Crystal  Symmetry  System  Theory  Result  experiment
La<sub>4</sub>Ti<sub>3</sub>O<sub>12</sub>  R-3  +2.25% biaxial strain in the (0001) plane  DFT (r2SCAN)  a 5.687 Å; c-axis length 25.78 Å; density 6.148 g/cc; avg. NN distance r<sub>NN</sub> 2.037 Å; distance from lanthanum to the closest atom in its first coordination shell 2.451 Å; longest center-to-vertex distance in the La coordination polyhedron 2.816 Å  unstrained La4Ti3O12 (12R, R-3): a = 5.551, c = 26.178 Å
ordered Cd<sub>0.4</sub>Zn<sub>0.6</sub>Te  I-4m2  +3.6% shear strain between [100] and [001]  M05  theoretical smallest direct gap 2.486 eV  Cd0.4Zn0.6Te (alloy, zincblende, F-43m): optical gap = 1.7 eV (film, direct, thermally evaporated, annealed at 400 C in Ar, UV-VIS-NIR spectroscopy)
BaNbP<sub>2</sub>O<sub>8</sub>  C2/m  -  DFT (r2SCAN)  formation energy -2.8 eV per atom  -
Na3WO3F3  R3  +2.4% uniaxial strain along [0001]  DFT (PBEsol)  lowest zone-center optical phonon frequency (negative if imaginary) 124.2 cm^-1; ε<sub>∞</sub> (isotropic average) 2.472; mean long-wavelength refractive index 1.572; optical anisotropy Δn (n<sub>e</sub> − n<sub>o</sub>) -0.083  -
YPd<sub>6</sub>Ga  P4/mmm  -  MACE-MPA-0 (machine-learned potential)  G<sub>Hill</sub> 45.75 GPa; Hill-averaged Young's modulus 123.1 GPa; C<sub>11</sub> 176.6 GPa; C<sub>12</sub> 108.4 GPa; C<sub>13</sub> 113.7 GPa; C<sub>33</sub> 166.8 GPa  -
In7As2Sb5  R3m  -  Hartree-Fock  theoretical bandgap 4.8 eV  -
Al<sub>4</sub>CO<sub>4</sub>  Cmc2<sub>1</sub>  +1% biaxial strain in the (001) plane  DFT (r2SCAN)  E<sub>strain</sub> 1.977 meV per atom; average of the two in-plane principal stresses (tension taken as positive) 2.542 GPa  -
InGa2S2Se  Cm  -  rVV10  G<sub>Hill</sub> 13.65 GPa; Hill-averaged Young's modulus 35.13 GPa; frequency of the highest optical mode at Γ in the computed cell 316.4 cm^-1; isotropic Poisson ratio (VRH) 0.287; directionally averaged hole effective mass (harmonic mean) 0.565 m0  -
Hf<sub>3</sub>N<sub>2</sub>  C2/m  -  optB86b-vdW  DOS near E<sub>F</sub> (about ±0.4 eV) 0.357 states/eV per atom  -
NaRb<sub>2</sub>TlF<sub>6</sub>  R-3  -  DFT (r2SCAN)  density 5.003 g/cc; avg. NN distance r<sub>NN</sub> 2.331 Å; a 6.230 Å; c-axis length 15.18 Å; ⟨d⟩ from the F site to its 2 NNs 2.204 Å  -
Mo4W5  P-3m1  +4.5% shear strain between [1-100] and [0001]  EAM (force field)  E<sub>strain</sub> 14.62 meV per atom; τ 6.536 GPa  -
Ba<sub>4</sub>SrAu<sub>2</sub>S<sub>8</sub>  I4/mmm  -  DFT (PBEsol)  G<sub>Hill</sub> 22.55 GPa; Hill-averaged Young's modulus 58.80 GPa; C<sub>11</sub> 76.74 GPa; C<sub>12</sub> 53.13 GPa; C<sub>13</sub> 25.11 GPa; C<sub>33</sub> 90.99 GPa  -
PdCuAsSe  P4/nmm  -  DFT-LDA  formation energy 0.0 eV per atom  -
Ti<sub>3</sub>Zn<sub>2</sub>In  Cmmm  -  r2SCAN+D3(BJ)  formation energy -0.3 eV per atom  -
TaWSe3Te  P3m1  -  HSE06+D3(BJ)  mean atomic volume 21 Å³ per atom  -
Sc<sub>2</sub>HfLi  P4/mmm  -  hybrid DFT (HSE06)  theoretical bandgap 0.0 eV  -